formula  symmetry  system  functional  remark  result
CsK₂Rb₂F₅  No. 12  -  PBEsol  -  highest zone-centre vibration of the computed cell 242.9 cm⁻¹; energy of mixing from CsRb4F5 and CsK4F5 in the C2/m structure 2.509 meV/atom
BaSrAsI  R3m  -1.6% biaxial strain in the (11-20) plane  PBEsol  -  energy relative to the unstrained cell 3.613 meV/atom; mean in-plane stress, positive in tension -0.920 GPa
Cu3Au-type NbIr₃  -  uniaxially strained by +2% along [111]  SCAN  -  density of states within about 0.2 eV of the Fermi level 0.340 states/eV per atom; mean Fermi velocity 6.473 10⁵ m/s; energy relative to the unstrained cell 11.67 meV/atom; uniaxial stress, positive in tension 12.92 GPa
In₄Co₄BiSb₃  No. 215  uniaxially strained by +1% along [110]  r2SCAN  -  volume 19.9 Å³/atom
chalcopyrite MgSiAs2  I-42d  +3.6% shear strain between [001] and [100]  PBEsol  doubtful  static permittivity 12.6
Cd₄Zn₄S₇Se  No. 156  at the lattice parameters of Mg₄Zn₄S₇Se  DD-RSH-CAM  -  computed smallest direct gap 2.479 eV
ordered GeS₀.₇₅Se₀.₂₅  No. 123  -  r2SCAN  -  energy of formation -0.14 eV/atom
Sr2CaF6  Immm  -  PBEsol  -  shear modulus (Hill average) 35.52 GPa; Young's modulus (Hill average) 92.33 GPa; highest zone-centre vibration of the computed cell 345.8 cm⁻¹; Poisson's ratio (Hill average) 0.300; longitudinal speed of sound in a polycrystal 5.539 km/s; transverse speed of sound in a polycrystal 2.963 km/s
YCo₂BSi  No. 107  at the lattice parameters of ScCo₂BSi  r2SCAN  -  phonon-limited resistivity at 300 K 8.7 μΩ cm
CsBe₄As₃  No. 123  -  SCAN+rVV10  -  energy of formation -0.34 eV/atom
Mg₆NiPtPd₄  No. 139  -  PBEsol+DMFT  -  largest lasting moment of a d shell in the paramagnet 0.071 μB; largest instantaneous moment of a d shell 0.874 μB; mass enhancement of the quasiparticles 1.084
CoIrPt₈  No. 83  -  PBEsol  -  density of states within about 0.4 eV of the Fermi level 1.313 states/eV per atom; spin polarisation near the Fermi level -13.76 %; shear modulus (Hill average) 107.1 GPa; Young's modulus (Hill average) 285.9 GPa; highest zone-centre vibration of the computed cell 199.3 cm⁻¹; largest spin moment on one atom 2.078 μB